Calculations on RuCl(CO)3 on Al/Ru-terminated RuAl(110) with rev-vdW-DF2 yield a d_min(Ru–Al), adsorbate Ru to surface Al of 2.53 angstrom, a shortest Ru_ads–Ru_surf distance of 2.71 angstrom, a d_min(C–Ru), adsorbate C to surface Ru of 1.97 angstrom, a d_min(C–Al), adsorbate C to surface Al of 2.29 angstrom, a d_min(O–Ru), adsorbate O to surface Ru of 2.28 angstrom and a d_min(Cl–Ru), adsorbate Cl to surface Ru of 2.50 angstrom.